AsBiSe (Pnma, no. 62) by r2SCAN → lattice constant a 8.213 Å, lattice constant b 3.892 Å, lattice constant c 10.33 Å, density 7.298 g/cm³, mean distance to the nearest neighbour 2.682 Å, shortest distance between two atoms 2.525 Å
rock salt strontium monosulfide (Fm-3m, no. 225), (001) slab, 9.0 Å slab by PBEsol → surface energy 0.44 J/m2
S3Se7Sn3Zr2 (Cm, no. 8) by rVV10 → density of states within about 0.4 eV of the Fermi level 0.274 states/eV per atom
ordered Y2Se2.5Te0.5 (C2/m, no. 12), neutral Se-site vacancy (site 2 of 3), 30-atom cell, μ_i = μ_i(pure element) by optB88-vdW (remark: doubtful: it includes the strain energy of another functional's geometry) → formation energy 3.22 eV
Ca4Se5Y (I4/m, no. 87) by r2SCAN+rVV10 → volume 25.1 Å³/atom
Ti4Fe (I4/m) by PBEsol (remark: without LO-TO splitting) → highest zone-center phonon 283 cm-1
AlMg3Pd4 (I4/mmm, no. 139), neutral Al-on-Pd antisite defect, supercell of 32 atoms by optB86b-vdW → density of states within about 0.4 eV of the Fermi level 0.358 states/eV per atom
Se6TiZr2, neutral Se-site vacancy in a sheet, 36-atom cell, μ_i = μ_i(pure element) by PBEsol → formation energy 1.98 eV
F2H2Sn (P2_1, no. 4), substitutional In on the Sn site, 1-in-6 replacement by optPBE-vdW (remark: doubtful: differences from other cells or methods may come from unequal k-meshes, smearings or other settings) → largest spin moment on one atom 0.417 μB
MgCd3Te4 (Pm), V substituting for Cd (site 3 of 3), 1 in 12 by PBEsol (remark: doubtful) → calculated widest gap near the Fermi level 0.616 eV
N12OP6Zn4 (I-43m, no. 217), substitutional Sb on the Zn site, 1-in-8 replacement by HSE06 → calculated widest gap near the Fermi level 2.828 eV, calculated gap between filled and empty levels 0.472 eV, net spin moment of the cell 1 μB, largest spin moment on one atom 0.486 μB
Ga2S4Sb (I4/m, no. 87), (100) slab, 3.6 Å slab by AM05 → density of states within about 0.2 eV of the Fermi level 0.714 states/eV per atom
Al4Ga4N7P (Cm, no. 8), neutral N-site vacancy (site 2 of 7), 32-atom cell, μ_i = μ_i(pure element) by PBEsol → formation energy 3.79 eV
CoGeTi (Pnma, no. 62) by PBEsol → bulk modulus 180 GPa
Ni4Pd4Rh, (100) surface slab, with a thickness of about 8 Å, orientation given in the ordered crystal's own axes by PBEsol → spin polarisation near the Fermi level -54.39 %, largest spin moment on one atom 0.951 μB
Hf2NZn, (11-20) surface slab, slab thickness of about 10 Å, indexed in the ordered cell, Zn atoms nearest the surface replaced with Mn by HSE03 (remark: doubtful: this k-mesh is coarse for a metal) → work function 3.16 eV